[r2SCAN+rVV10] Ru2CoCu4Al [R3m], Sn substituting for Al, 1 in 4: substitution energy = 1.1 eV
[HSE06] KAuC2 [P4/mmm], point defect Hg_Au, 1 out of 8 (remark: doubtful): substitution energy = 1.7 eV
[PBEsol] Y6In2CO [Fm-3m], point defect S_O, 1 out of 4: substitution energy = 3.1 eV
[LDA] PdCr2Te4 [I4_1/amd], point defect Pb_Cr, 1 out of 8 (remark: doubtful: it includes the strain energy of another functional's geometry): substitution energy = 0.1 eV
[r2SCAN+D3(BJ)] Sr2SnO4 [P42/ncm], K substituting for Sr, 1 in 8: substitution energy = 4.9 eV
[PBEsol] Cu2Te2O5Cl2 [P-4], point defect F_Cl, 1 out of 8 (remark: not the ground state): substitution energy = -1.3 eV
[HSE06] IrCoCu2Al6 [P3m1], point defect Pt_Ir, 1 out of 4: substitution energy = -0.3 eV
[PBEsol] Fe5Al [C2/m], point defect Pt_Fe (next to 8 Fe), 1 out of 20: substitution energy = 0.0 eV
[mBEEF] MgBi2O6 [P4_2/mnm], point defect Ag_Bi, 1 out of 8 (remark: doubtful: it includes the strain energy of another functional's geometry): substitution energy = 5.1 eV
[r²SCAN] ThCoSb [F-43m], point defect Rh_Co, 1 out of 8: substitution energy = -1.3 eV
[r2SCAN+rVV10] Ca2Ga2O5 [Ima2], point defect C_O (4-fold site), 1 out of 20: substitution energy = 8.1 eV
[PET-MAD-S 1.6 (machine-learned potential)] Zr2AuGe2 [P4/mbm], point defect Sc_Zr, 1 out of 12: substitution energy = -0.3 eV
[PBEsol] MgAgSe2O6 [C2/m], point defect Sb_Se, 1 out of 6: substitution energy = 0.2 eV
[SG4] Cu2HgSnTe4 [I-42m], point defect I_Te, 1 out of 16 (remark: doubtful: it includes the strain energy of another functional's geometry): substitution energy = 0.2 eV
[HSE06] Ti5Al2CN2 [R-3m], Pb substituting for Ti (next to 6 N), 1 in 20 (remark: doubtful: it includes the strain energy of another functional's geometry): substitution energy = 10.2 eV
[r²SCAN] rutile tin dioxide [P4_2/mnm], point defect Br_O, 1 out of 16: substitution energy = 5.3 eV
[PBEsol] ordered ZnS0.2Se0.8 [I-4], point defect Te_Se, 1 out of 16: substitution energy = 0.7 eV
[SG4] PtCu6 [R-3m], Au substituting for Pt, 1 in 4 (remark: doubtful: it includes the strain energy of another functional's geometry): substitution energy = 0.4 eV
[HSE06] SrMgZn [P-6m2], point defect Cd_Zn, 1 out of 12: substitution energy = -0.3 eV
[r2SCAN+SOC] Ti4Co7Ge6 [Im-3m], point defect Re_Ti, 1 out of 8 (remark: doubtful: it includes the strain energy of another functional's geometry): substitution energy = 3.0 eV
[r²SCAN] body-centered cubic vanadium, point defect Ti_V, 1 out of 32: substitution energy = 0.3 eV
[PBEsol] Ir2AgZn9 [P4/mmm], point defect Al_Zn (site 1 of 4), 1 out of 36: substitution energy = 0.1 eV
[PBEsol] In3Ga3As2Sb4 [Pmm2], point defect Si_Ga (site 1 of 3), 1 out of 6 (remark: doubtful): substitution energy = 1.0 eV
[HSE06] Cd2GeAs4 [Pnma], point defect Mn_Cd, 1 out of 8 (remark: doubtful: it includes the strain energy of another functional's geometry): substitution energy = -0.3 eV
[PBEsol] Sr2AgSn5 [I4mm], Ga substituting for Sn (8-fold site), 1 in 20: substitution energy = 0.2 eV
[PBEsol] chalcopyrite copper gallium sulfide, point defect Na_Ga, 1 out of 8: substitution energy = 1.2 eV
[PBEsol] PtPd2Ni9 [P4/mmm], Ga substituting for Pt, 1 in 4: substitution energy = -0.9 eV
[r²SCAN] Gd5Se2O10Br3 [C2/m], point defect Sb_Se, 1 out of 4: substitution energy = -0.4 eV
[PBEsol] ordered ScP0.25As0.25Sb0.5 [P2/m], point defect Se_As, 1 out of 4: substitution energy = -0.9 eV
[rMS-RPBEl] Cu3Sn [P63/mmc], Pt substituting for Sn, 1 in 6 (remark: doubtful: it includes the strain energy of another functional's geometry): substitution energy = -0.1 eV
[PBEsol] LiCu3MnSe4 [P-43m], Fe substituting for Mn, 1 in 4: substitution energy = 0.3 eV
[r²SCAN] LaIrSiP [P4/nmm], point defect Cu_Ir, 1 out of 8: substitution energy = 2.0 eV